Calculated properties

formula  system  functional  remark  defect-induced Si 2p BE shift without final-state effects (mean of 2 atoms 3.7 Å from the defect center, higher signed value of the 2 site types there) [eV]  defect-induced Si 2p BE shift in the initial-state approximation (one atom, 3.8 Å from the defect center) [eV]  defect-induced O 1s BE shift in the initial-state approximation (one atom, 3.9 Å from the defect center) [eV]  defect-induced initial-state Si 2p binding-energy shift averaged over 3 atoms 3.9 Å from the defect center (lower-valued of 2 site types at that distance) [eV]  defect-induced initial-state Si 2p binding-energy shift for one atom 3.9 Å from the defect center (higher-valued of 2 site types at that distance) [eV]  defect-induced Si 2p BE shift in the initial-state approximation (one atom, 4.0 Å from the defect center) [eV]
Si(001)–SiO$_{2}$ interface  C on Si's site with added H (charge -1; 3.8 Å into the Si from the interface; nearest its centre are C at 0.6 Å, H at 0.6 Å and Si at 2.1 Å) in a stack  PBEsol on HSE06 geometries  atoms' shifts narrowly missed their lab check; one small model of the interface  -0.18  -0.61  -0.61  -0.36  -0.32  -0.52